Computed values

Q: What does HSE06 hybrid DFT give for an Al_Hf-Sc_Hf pair in monoclinic hafnium oxide (P21/c) (charge -1, spin 1/2, about C1 symmetry, nucleus: Hf with 7 O at 2.07 to 2.22 Å, 3.14 Å from the atom with the most spin) (remark: this charge is never the stable one; the isotropic part lacks core polarization)?
A: The smallest-magnitude principal value of the ¹⁷⁷Hf hyperfine tensor is -6.97 MHz, the ¹⁷⁷Hf A-tensor eigenvalue of intermediate magnitude is -7.19 MHz and the hafnium-177 hyperfine interaction tensor eigenvalue farthest from zero is -7.98 MHz.